DFT results

When Mo(PF3)6 adsorbed on Si-terminated tetragonal MoSi2(112) is calculated with rev-vdW-DF2, the longest molybdenum-phosphorus bond length in the adsorbate is 2.38 Å and the longest fluorine-phosphorus bond length in the adsorbate is 1.58 Å.